Crystal	Space group	Case	Method	Volume per atom [Å³ per atom]
Hf₂TiN₃	P3̄m1	-1.5% (0001) biaxial strain	GGA-PBEsol	11